First-principles data

| compound | symmetry | system | functional | remark | result |
|---|---|---|---|---|---|
| pristine (001) facet of C54-type TiSi2 | - | surface Ti atom (bonded to 2 H and 8 Si, and to B of the adsorbate; level with the adsorbate-free surface's top heavy atom) beside intact adsorbed B2H6, at a coverage of 0.64/nm² | RPBE ΔSCF on r2SCAN+rVV10 geometries | its lab check passed, but had no case like this; the thin slab distorts; the surface is metastable, as it has a lower form; at best metastable, as a reacted form is lower | Ti 2p3/2 relative binding energy (substrate line set to zero) 0.44 eV |
| polar orthorhombic ZrO2 | - | titanium interstitial defect (Ti_i) | HSE06 | a lower state may be missing; a further charge may be stable; this method missed its lab check | highest stable charge q 4 e; lowest stable defect charge state 0.00 e |
| ZrO2:Ce (6.25 cat%) in the monoclinic P21/c phase | - | -3% biaxial strain relative to the polar phase's (001) plane, lowest-energy orientation for this phase, one Zr30Ce2O64 SQS cell | LDA | not checked against measurements; the monoclinic phase is strongly distorted | mean static k value at fixed strain 20.2; out-of-plane static permittivity at fixed strain, long axis along the film normal and twofold axis in plane 18.5; ε∞ (mean) 5.45; ε_min^S (static, smallest principal value) 18.4; median principal value of the static relative permittivity tensor, constant strain 19.0; largest principal static relative permittivity ε^S 23.2 |
| initially bare α-quartz SiO2(0001), closed by siloxane bridges, after adsorbing 1.4 HF per nm² | - | 1.44 nm² cell | HSE06//r2SCAN+rVV10 | a rebuilt layer, which a real surface needn't reach | highest occupied state of the slab's upper half relative to the vacuum level -9.49 eV; E_LUMO − E_vac for the upper half of the slab -1.46 eV |
| amorphous multicomponent oxide with In, Ga and Zn cations in a mole ratio of 4:2:3 | - | O atom (neighbours Zn at 2.02 Å (which has 4 O), In at 2.06 Å (6 O), Zn at 2.07 Å (4 O), In at 2.14 Å (5 O)), quenched sample #3, defects: none, rearranged to lower energy, broadening: 1 eV, energy calibration: measured ZnO peak | LAK with a full core hole on r2SCAN geometries | such values missed their lab check; a learned potential made the glass | O K-edge absorption threshold (taken at a cross-section of 0.25 Mb) 531.34 eV; centroid energy of the O K-edge absorption spectrum between 528 and 548 eV 538.49 eV; photon energy of the 1st of 4 absorption maxima at the oxygen K edge 532.2 eV; position of the 2nd of 4 oxygen K-edge absorption peaks 535.2 eV; oxygen K-edge NEXAFS peak position (3rd peak out of 4) 538.9 eV; location of the 4th of 4 maxima in the O K-edge absorption cross-section 543.5 eV |
| Cu | Fm-3m | jump of one solute Ti atom into a neighboring Cu vacancy, hop length 2.53 Å, hop vector (0, 0.5, 0.5) in units of the lattice vectors a, b, c | RPBE + a wind-force scattering model | the same calculation in r2SCAN missed its lab check | electromigration wind-force coefficient K, Z*_wind × ρ, with j parallel to the jump vector (negative = force in the direction of electron flow) -348 μΩ cm |
| TaAl3 | I4/mmm | antisite disorder, D0_22 structure, long-range order parameter S = 0.00 (1 = ordered, 0 = random), static lattice, orientationally averaged | r2SCAN + Kubo-Greenwood on PBEsol geometries | not checked against measurements; a cell changed shape, which a film might not allow | residual resistivity ρ0 128 μΩ cm |
| HfO2 | Pca21 | interstitial Ni, with the pure elements as reservoirs | rev-vdW-DF2 with HSE06 band edges | a lower state may be missing; not checked against measurements | energy of defect formation with the Fermi level at the gap centre 3.46 eV; equilibrium charge state for a mid-gap Fermi level 1 e |